Calculated properties

| Crystal | Symmetry | Case | Method | Remark | Result |
|---|---|---|---|---|---|
| clean Co(0001) | - | ordered monolayer of the sulfonic acid C10H5F17O3S (R-SO3H → RSO3* + ½ H2, R = 1H,1H,2H,2H-perfluorodecyl), 3.17 molecules per nm², 1 per cell | optB88-vdW on rev-vdW-DF2 geometries | not checked against measurements; uncertain by about 0.2 μB | Δμ_spin of the ferromagnetic slab (coated − uncoated) -0.1 μB per molecule |
| C substituting for O, with H added, near the a-HfO2/a-In3GaZn2O8 interface | - | 0.5 Å into the amorphous In3GaZn2O8 from interface 1 | HSE06 | one site in one model; this method missed its lab check | C-13 Fermi contact hyperfine constant A_iso of the most spin-polarized atom, charge state +2 53.3 MHz |
| amorphous gallium zinc oxide with an atomic Ga:Zn ratio of 1:2 | - | O atom (bonded to 3 Ga; 2.47 Å from the defect) at an O vacancy holding one H (charge -1; as H on metal; the missing O was bonded to 1 Ga and 2 Zn; nearest metals Zn at 1.3 Å, Zn at 2.0 Å, Ga at 2.7 Å, Ga at 3.2 Å and Ga at 3.4 Å) | LAK on r2SCAN geometries | such values missed their lab check; a learned potential made the glass; metals trap two of the electrons, and in HSE06 such forms are almost never as stable as charge +1 | electric quadrupole coupling constant C_Q of the O-17 nucleus 6.18 MHz |
| SiO2 on (001)-oriented Si (structure model 3) | - | Si dangling bond (backed by three Si, a centre of the Pb family) near the interface, 0.9 Å into the Si from interface 1, total charge 0, reaction: Si-H + H2O → Si-OH + H2 | r2SCAN + harmonic transition-state theory | one path at one site in one model; only H's modes are counted; no tunnelling; not checked against measurements | deuterium kinetic isotope effect (kH/kD) for the backward reaction at 125 °C 2.2; deuterium kinetic isotope effect (kH/kD) for the backward reaction at 400 °C 2.1 |
| NbC | Fm-3m | interstitial Mn | RPBE on r2SCAN geometries | - | local magnetic moment on Mn 0.95 μB |
| reaction Rh(C2H4)2(acac)* + O* → Rh(CH3C(O)CHC(CH2)O)(C2H4)2* + OH* on Rh(100) | - | acac: acetylacetonate | rev-vdW-DF2 | this method missed its lab check | activation barrier with respect to the separately adsorbed reactants 0.94 eV |
| amorphous phase of In-Ga-Zn-O with 1:4:1 cation stoichiometry | - | hydroxyl's O at interstitial H (charge -1; with two electrons trapped on metals) | r2SCAN | such values missed their lab check; a learned potential made the glass; some sites may ionize in a larger cell; some sites aren't minima in HSE06; most sites include a lasting rearrangement of the glass; most sites are probably less stable than at charge +1 | ¹⁷O NMR quadrupolar coupling magnitude abs(C_Q), averaged over 34 sites 5.75 MHz; lower end of the range of ¹⁷O C_Q magnitudes across 34 sites 2.16 MHz; maximum magnitude of the ¹⁷O quadrupolar coupling constant C_Q over 34 sites 7.61 MHz; spread (1 s.d.) in the absolute value of the nuclear quadrupole coupling constant C_Q of ¹⁷O among 34 sites 1.24 MHz; average of abs(C_Q) for oxygen-17 over the 7 sites where it is bound to 2 Ga 6.48 MHz; ¹⁷O NMR quadrupolar coupling magnitude abs(C_Q), averaged over the 7 sites with 1 O–In and 1 O–Ga bonds each 6.08 MHz |
| a-InGaZnO4 functionalized with OH at 6.9 groups/nm² | - | Ga atom (in C2H6GaO; bonded to O and C, and to 2 O of the surface) of the adsorbed product of the step O-GaEt2* + H2O → O-GaEt(OH)* + C2H6 (earlier: GaEt3 binds at O-H and loses Et as C2H6), coverage 0.86 per nm² | HSE06 ΔSCF on r2SCAN+rVV10 geometries | its lab check passed, but had no case like this; one small patch, and a learned potential made the glass; the surface is metastable, as it has a lower form; the product may have lower forms | XPS chemical shift of Ga 2p3/2 from the substrate component 0.26 eV |
| bare Ru(0001) | - | band of the rock of CH2 bonded to C and Zn (one mode per cell) at the reacting site after the step ZnEt2 → ZnEt* + Et*, 1.0 nm² cell | PBEsol | not checked against measurements; the product may have lower forms | out-of-plane IR intensity per cell 0.0 km/mol |
| α-aluminum oxide | R-3c, No. 167 | rhodium interstitial (Rh_i), charge 0, spin 1/2, about C1 symmetry, nucleus: Al with 6 O at 1.85 to 1.97 Å, 3.99 Å from the atom with the most spin | r2SCAN on HSE06 geometries | the isotropic part lacks core polarization | isotropic hyperfine parameter a for ²⁷Al 16.7 MHz; ²⁷Al anisotropic hyperfine constant b (A∥ = a + 2b) 1.37 MHz |
| Al(CH3CH(CH2)CH3)2(ads) + CuCl(ads) → Al(CH3CH(CH2)CH3)2Cl(ads) + Cu(ads) on η2-CuAl(001) with mixed Al/Cu termination, axes b < c < a | - | - | harmonic transition-state theory on optB88-vdW//rev-vdW-DF2 | the same calculation in rev-vdW-DF2 missed its lab check on barriers | log₁₀(k1/s⁻¹), forward step, per site with θ = 1 for each adsorbed reactant, T = 200 °C 9.7; log₁₀(k1/s⁻¹), forward step, per site with θ = 1 for each adsorbed reactant, T = 300 °C 10.2; log₁₀(k1/s⁻¹), forward step, per site with θ = 1 for each adsorbed reactant, T = 400 °C 10.6; common logarithm of the rate constant of the back reaction in s⁻¹ per site, at 300 °C and unit coverages 9.3 |
| α-quartz silicon dioxide | - | sulfur replacing oxygen neighboring gallium replacing silicon (S_O–Ga_Si), charge +2, spin 1/2, about C1 symmetry, nucleus: Ga with 4 O at 1.74 to 2.01 Å, part of the defect, 3.6 Å from the atom with the most spin | HSE06 | the isotropic part lacks core polarization | ⁶⁹Ga isotropic hyperfine coupling -3.66 MHz; anisotropic part (A∥ − a_iso)/2 of the ⁶⁹Ga hyperfine interaction 0.54 MHz |
| beta-Ga2O3 | C2/m | Re on Ga's site, charge +2, spin 1, on the Ga site with 6 O at a mean 2.00 Å, about C1 symmetry, nucleus: Ga with 4 O at 1.81 to 1.92 Å, 3.41 Å from the atom with the most spin | r2SCAN on HSE06 geometries | the isotropic part lacks core polarization; in a test radical the isotropic part was over 25% off the all-electron value | ⁶⁹Ga isotropic hyperfine coupling 38.9 MHz; anisotropic part (A∥ − a_iso)/2 of the ⁶⁹Ga hyperfine interaction 2.26 MHz |
| 5-cation-layer free-standing (111) slab of cubic P-43m ZrO2 | - | at -4.5% biaxial strain, bare, held to its symmetry | LDA on r2SCAN+rVV10 geometries | not checked against measurements | parent-crystal energy at the film's strain, referenced to the bulk monoclinic P21/c phase at zero strain 134.8 meV per cation |
| bond cleavage in adsorbed SiCl3 yielding SiCl2* + Cl* on the Mo/Si termination of tetragonal MoSi2(110) | - | - | harmonic transition-state theory on optB88-vdW//rev-vdW-DF2 | the same calculation in rev-vdW-DF2 missed its lab check on barriers | common logarithm of the rate constant of the back reaction in s⁻¹ per site, at 300 °C and unit coverages 10.9 |
| bilayer of H-WSeTe (Se-W-Te from the bottom) on H-WSeTe (Te-W-Se from the bottom) sliding from AbA BcB to AbA CaC stacking | - | sites lettered from the bottom, anions in capitals | LDA | not checked against measurements | monolayer 2D elastic constant C11 117.4 N/m; monolayer 2D elastic constant C12 18.4 N/m |
| non-crystalline HfO2 bearing 6.7 OH nm⁻², then with Cl in place of OH at 3.3 nm⁻² | - | recoil ejection of Hf from the surface, kick along the outward normal to the Hf atom, which has 5 Hf-O and 2 Hf-Cl bonds to the surface and lies 3.39 Å below the highest atom, 1.19 nm² cell at 0 K | HSE06 on r2SCAN geometries | not checked against measurements; a learned potential made the glass | rigid dissociation energy for loss of neutral Hf (no atoms relaxed) 24.44 eV |
| Pd-doped Σ13 (510)[001] symmetric tilt grain boundary in fcc Cu | - | substituting on the most open Cu site, one solute atom per 0.98 nm² | r2SCAN | this method missed its lab check | energy of the segregated solute minus that of the solute on a substitutional site in bulk Cu -0.50 eV |
| boundary diffusion of W along the commensurate (coincidence) Rh(111)/3C-SiC(111) interface, Si termination | - | matched at 4:3 surface cells, rotated by 30°, SiC strained by 0.7% and 0.7% | r2SCAN | this method missed its lab check; an idealized interface | migration energy of the substitutional tungsten–rhodium vacancy complex along [-101] 2.42 eV; migration energy of the substitutional tungsten–rhodium vacancy complex along [1-21] 2.42 eV |
| 4H-silicon carbide | - | oxygen replacing carbon neighboring germanium replacing silicon (O_C–Ge_Si), in its lowest form at each charge | HSE06 | not checked against measurements | relaxation volume (charge state +1, electron reservoir at the VBM) 3.6 Å3; relaxation volume at charge +1, Fermi level at the bottom of the conduction band 4.0 Å3; dΔE_f/dε for (001) in-plane biaxial strain (positive in tension), q = +1, εF = 0 at the VBM -163 meV/%; strain derivative of the defect formation energy for uniaxial stress along [100] (tensile strain positive), charge state +1, EF at the VBM, minimum over defect orientations -95 meV/%; formation energy change per unit tensile strain under [100] uniaxial stress, highest value over orientations, q = +1, EF at the valence band maximum -4 meV/% |
| rutile GeO2 | P42/mnm | vacancy of Ge, net spin 2 μB at charge -2 and 1 μB at charge -3 | HISS | such values missed their lab check | structural relaxation energy of the q = -2 state from the atomic positions of the q = -3 state 1.56 eV; electron–phonon coupling strength (Huang–Rhys factor) in charge state -2, from the geometry of charge state -3 33; effective vibrational quantum ħΩ at charge -2 along the generalized coordinate Q between charge states -2 and -3 42 meV; structural relaxation energy of the q = -3 state from the atomic positions of the q = -2 state 1.68 eV; electron–phonon coupling strength (Huang–Rhys factor) in charge state -3, from the geometry of charge state -2 32; effective vibrational quantum ħΩ at charge -3 along the generalized coordinate Q between charge states -2 and -3 48 meV |
| amorphous gallium zinc oxide with an atomic Ga:Zn ratio of 2:1 | - | O atom (bonded to 2 Ga and 1 Zn; 2.60 Å from the defect) at an O vacancy holding two H (charge 0; as two H on metals; the missing O was bonded to 2 Ga and 2 Zn; nearest metals Zn at 1.7 Å, Ga at 2.0 Å, Ga at 2.2 Å, Zn at 2.4 Å and Zn at 3.5 Å) | r2SCAN | not checked against measurements; a learned potential made the glass; with the core hole its sign may differ | O 1s binding energy shift in the initial-state approximation, relative to the O mean in the pristine film -0.15 eV; change in the atom's initial-state O 1s binding energy on introducing the defect -0.14 eV |
| bixbyite yttria | - | zinc replacing yttrium (Zn_Y), on the Y site with 6 O neighbours at a mean 2.28 Å, net spin 0 μB at charge -1 and 1 μB at charge -2 | r2SCAN | it has rearranged away from the named sites; one charge is never the lowest (negative U); one charge would lose its carrier to a band; such energies were too low in their lab check | vertical photoionization energy for electron emission from charge state -2 1.60 eV |
| hafnon (hafnium orthosilicate) | - | antisite silicon on the hafnium sublattice neighboring antisite silicon on the hafnium sublattice (Si_Hf–Si_Hf), charge +2, C1 symmetry, atom: one of the defect's two Si, with 4 O as neighbours | r2SCAN | further local modes may be missing | largest principal self-force constant with all other atoms frozen 66.1 eV/Å²; middle eigenvalue of the on-site force-constant matrix with all other atoms held fixed 40.2 eV/Å²; lowest eigenvalue of the single-atom Hessian (all other atoms frozen) 26.5 eV/Å² |
| ferroelectric Pca2_1 HfO2(111) film sandwiched between Co(0001) electrodes under short-circuit conditions | - | 6 cation planes thick, hcp Co strained to fit the film, abrupt single-domain model, polarization counted from cubic fluorite | r2SCAN+rVV10 | the same calculation in HSE06 missed its lab check; an electrode reconstructed | electron barrier Φe at the interface with negative bound polarization charge 1.91 eV; conduction-band offset from the electrode Fermi level (P toward the interface) 2.04 eV; depth of the valence-band maximum below the electrode Fermi level (P away from the interface) 3.05 eV; hole barrier height for polarization directed toward the interface 2.92 eV |
| Nb4N3 | I4/mmm, No. 139 | indium replacing niobium (In_Nb), the lowest of the inequivalent sites | optB86b-vdW on r2SCAN geometries | not checked against measurements | heat of solution of indium (references: bulk In and bulk Nb) 3.66 eV |
| interstitial O near the interface of amorphous Al2O3 on amorphous InGaZnO4 | - | 0.5 Å into the amorphous InGaZnO4 from interface 2, bonded to 1 O + 1 Zn at charge +2, bonded to 1 Al + 2 In + 1 Zn at charge -2 | HSE06 | one site in one model; not converged with the cell's size; this method missed its lab check | disproportionation energy U_eff for 2 D^q → D^(q+1) + D^(q−1), q = +1 0.96 eV |
| Ta4N5 | I4/m, No. 87 | H trapped at a vacancy of Ta | PBEsol on rescaled r2SCAN geometries | not checked against measurements | base-10 logarithm of the number of vacancies per host atom needed to bind half of the hydrogen atoms at 100 °C -16.2; base-10 logarithm of the number of vacancies per host atom needed to bind half of the hydrogen atoms at 400 °C -9.2; base-10 logarithm of the number of vacancies per host atom needed to bind half of the hydrogen atoms at 800 °C -6.0 |
| reaction of adsorbed Ta(CH3O)5(NH) with adsorbed H to form adsorbed Ta(CH3O)4(NH) and CH3OH on the N-terminated (10-11) surface of ε-TaN | - | - | r2SCAN+rVV10//rev-vdW-DF2 | the same calculation in rev-vdW-DF2 missed its lab check; a much lower path may exist; further bonds break past the saddle | activation barrier with respect to the separately adsorbed reactants 2.21 eV |
| Si–Ge bond-breaking reaction of the SiGe model cluster Si(GeH3)(OH)2-GeH3 with HF and HCl in water | - | 3 further explicit waters, etchant at 1 mol/L, its parts already together, associative path | ωB97M-V/SMD//B3LYP-D4 | this method missed its lab check | ΔG‡(TS1) vs. separated reactants (Si–F formation + H transfer, 25 °C) 47.0 kJ mol⁻¹; free-energy difference at 25 °C (first intermediate, an adduct, minus separated reactants) 15.6 kJ mol⁻¹; G(INT2, adduct) − G(separated reactants) at 25 °C 56.8 kJ mol⁻¹; ΔG(TS3, Si–Ge cleavage) vs. separated reactants at 25 °C 69.7 kJ mol⁻¹; INT3 free energy at 25 °C referenced to infinitely separated reactants (after bond scission, with a new group on the reaction center) 56.4 kJ mol⁻¹ |
| dissociative electron attachment to gas-phase ScCl2(NiPr2) yielding Cl⁻ and ScCl(NiPr2) | - | - | PBE0-D3(BJ)//ωB97X-D3(BJ) | not checked against measurements | Eth (thermochemical, 0 K) 1.80 eV |
| ZrO2 in the antipolar Pbca structure, dual-substituted on the cation sublattice with 3.12% Sr and 6.25% Ta | - | stress-free, one quasi-random Zr29Ta2SrO64 cell | HSE06 on r2SCAN+rVV10 geometries | not checked against measurements | E_HOMO − E_HOMO(polar Pca2_1 phase), anion-aligned -0.01 eV; ΔE_CBM vs polar Pca21 phase (anion alignment) -0.12 eV |